Br4Cl2ThTl2 [C2/m, no. 12]
functional: r2SCAN shifted to the HSE06 gap+SOC
direct optical absorption onset E<sub>onset</sub> at 1 μm⁻¹: 4.16 eV
calculated absorption onset relative to the band gap: 0.13 eV
direct optical absorption onset E<sub>onset</sub> at 10 μm⁻¹: 4.63 eV
α<sub>direct</sub> at λ = 589 nm: 0.00 per μm
ideal solar cell efficiency η (thickness L = 0.5 μm, direct absorption): 0.0 %

monoclinic Sr<sub>3</sub>Rh<sub>2</sub>Bi<sub>4</sub> [No. 12]
functional: r2SCAN+rVV10
interband ε<sub>2</sub> averaged over 800–2500 nm: 28

monoclinic KBa<sub>2</sub>V<sub>2</sub>F<sub>11</sub> [No. 12]
functional: HSE06 hybrid DFT
calculated minimum vertical gap between the valence and conduction bands: 3.67 eV

Ag5In2F12 [C2/m]
functional: r2SCAN meta-GGA
energy above the convex hull: 57 meV atom⁻¹
cohesion energy: 3.41 eV per atom
crystal density: 6.27 g cm⁻³

rhombohedral Y<sub>2</sub>Zn<sub>16</sub>Ga [No. 160]
functional: r2SCAN meta-GGA
elastic shear modulus: 64.4 GPa
Young's modulus: 157 GPa
Poisson's ratio σ: 0.22
crystal density: 7.28 g cm⁻³
bulk modulus B: 94.7 GPa
universal anisotropy index (5G_V/G<sub>R</sub> + K<sub>V</sub>/K<sub>R</sub> − 6): 0.02

tetragonal Nb<sub>5</sub>Mn<sub>4</sub>P<sub>4</sub> [No. 87]
functional: r2SCAN meta-GGA
Fermi-level density of states: 0.53 per eV per atom

orthorhombic CaMnB<sub>4</sub> [No. 65]
functional: r2SCAN meta-GGA
magnetic moment: 0.00 μ_B/atom

tetragonal ScZr<sub>2</sub>Ni<sub>3</sub> [No. 123]
functional: r2SCAN meta-GGA
ε<sub>2</sub> at 3 eV excluding the intraband (Drude) term: 14
ε<sub>2</sub> at 5 eV excluding the intraband (Drude) term: 12

orthorhombic LaIrGeSi [No. 63]
functional: r2SCAN meta-GGA
germanium 4s occupation number per atom: 1.4
DOS-weighted average of E − E<sub>F</sub> over occupied Ge 4s states: -8.80 eV
germanium 4p occupation number per atom: 2.8
DOS-weighted average of E − E<sub>F</sub> over occupied Ge 4p states: -3.03 eV
silicon 3p occupation number per atom: 2.7
DOS-weighted average of E − E<sub>F</sub> over occupied Si 3p states: -3.75 eV

triclinic Tl<sub>2</sub>AcMnO<sub>6</sub> [No. 1]
functional: HSE06 hybrid DFT
calculated band gap: 1.59 eV

B2Co2Tb [I4/mmm, no. 139]
functional: r2SCAN meta-GGA
400–700 nm absorption cross section per volume of a sphere in water in the small-particle limit: 20 μm²/μm³
700–1350 nm absorption cross section per volume of a sphere in water in the small-particle limit: 5.9 μm²/μm³

triclinic Te<sub>2</sub>I<sub>2</sub>Br<sub>2</sub> [No. 1]
functional: r2SCAN+rVV10
conduction-band density-of-states effective mass: 0.78 mₑ
effective DOS N<sub>c</sub> (T = 300 K): 1.7e+19 cm⁻³
CB1–CB2 separation: 0.45 eV
hole effective mass: 1.1 mₑ
effective hole mass for density of states calculations: 2.6 mₑ
N<sub>V</sub> (300 K): 1.1e+20 cm⁻³